Computed values

* rhombohedral Cs₆OBr₄ in R-3c, biaxial ε∥ = +1.6%, (0001) plane: PBE energy relative to the unstrained cell 1.193 meV/atom, mean in-plane stress, positive in tension 0.270 GPa
* orthorhombic In₄P₃As in Amm2, applied [100]–[001] shear of +4.5%: GFN1-xTB (tight binding) energy relative to the unstrained cell 4.876 meV/atom, shear stress 1.313 GPa
* NiCu7 in Fm-3m, +1% biaxial strain in the (001) plane: EAM (force field) energy relative to the unstrained cell 0.868 meV/atom, mean in-plane stress, positive in tension 1.140 GPa
* cubic LaAlO₃, -1.5% axial strain in the [111] direction: TPSS energy relative to the unstrained cell 3.212 meV/atom, uniaxial stress, positive in tension -6.018 GPa
* Ce2SnSiO8 in I-4m2, +2% biaxial strain in the (110) plane: SevenNet-0 (machine-learned potential) energy relative to the unstrained cell 6.013 meV/atom, mean in-plane stress, positive in tension 3.408 GPa
* rhombohedral In₃AlPAs₃ in R3m, biaxial ε∥ = +1.5%, (0001) plane: PET-OMat-S+D3(BJ) (machine-learned potential) energy relative to the unstrained cell 4.352 meV/atom, mean in-plane stress, positive in tension 1.768 GPa
* Sr2HfNbO6 in I4/m, -2.25% biaxial strain in the (100) plane: PET-OMat-S (machine-learned potential) energy relative to the unstrained cell 13.09 meV/atom, mean in-plane stress, positive in tension -6.984 GPa
* 21R-SiC in R3m, under uniaxial strain of +1% in the [0001] direction, other dimensions fixed: MEAM (force field) energy relative to the unstrained cell 1.583 meV/atom, uniaxial stress, positive in tension 4.863 GPa
* monoclinic YSc₂N₃ in C2/m, +1.5% axial strain in the [010] direction: PET-OMat-S (machine-learned potential) energy relative to the unstrained cell 2.701 meV/atom, uniaxial stress, positive in tension 4.586 GPa
* NiAu in R-3m, -2% biaxial strain in the (0001) plane: MACE-MPA-0 (machine-learned potential) energy relative to the unstrained cell 10.03 meV/atom, mean in-plane stress, positive in tension -5.804 GPa
* Ga2Al3As5 in I-4m2, -0.8% biaxial strain in the (001) plane: CHGNet 0.3.0 (machine-learned potential) energy relative to the unstrained cell 0.217 meV/atom, mean in-plane stress, positive in tension -0.164 GPa
* cubic MnFeGa₄O₈ in F-43m, -3.6% axial strain in the [110] direction: PET-OMat-S (machine-learned potential) (remark: not the ground state) energy relative to the unstrained cell 7.890 meV/atom, uniaxial stress, positive in tension -6.492 GPa
* Sn5SiGe6 in P31m, +2% biaxial strain in the (0001) plane, other dimensions held: PET-OMat-S (machine-learned potential) energy relative to the unstrained cell 8.352 meV/atom, mean in-plane stress, positive in tension 2.200 GPa
* monoclinic Ru₂SnSeS₂ in Pc, biaxial ε∥ = -1%, (010) plane: PBE energy relative to the unstrained cell 2.915 meV/atom, mean in-plane stress, positive in tension -2.477 GPa
* Hf2ZrNbN4 in Cmmm, -1.5% uniaxial strain along [001]: PET-OMAD-S (machine-learned potential) energy relative to the unstrained cell 2.317 meV/atom, uniaxial stress, positive in tension -4.521 GPa
* Mo2S2SeTe in P3m1, +1% uniaxial strain along [0001]: PBE+D3(BJ) energy relative to the unstrained cell 0.275 meV/atom, uniaxial stress, positive in tension 0.617 GPa